Ti3VGeSi7 (space group P2, #3) by hybrid DFT (HSE06) => D(E) averaged from about 0.4 eV below to about 0.4 eV above EF 0.246 states/eV per atom
Zr3ScCo8Al4 (space group Pm-3m, #221) by HSE12s => D(E) averaged from about 0.4 eV below to about 0.4 eV above EF 0.384 states/eV per atom, spin polarisation near the Fermi level -15.28 %, largest atomic spin magnetic moment 1.869 Bohr magnetons
PtAgBi2 (space group P-3m1, #164), antimony substituting for bismuth, sublattice concentration 1/18 by DFT (LDA) => D(E) averaged from about 0.4 eV below to about 0.4 eV above EF 0.385 states/eV per atom
MnAl (space group Pm-3m, #221), silver substituting for aluminum, sublattice concentration 1/16 by BEEF-vdW => D(E) averaged from about 0.4 eV below to about 0.4 eV above EF 0.893 states/eV per atom, spin polarisation near the Fermi level -30.15 %, total spin magnetic moment of the cell 43.73 Bohr magnetons, largest atomic spin magnetic moment 2.869 Bohr magnetons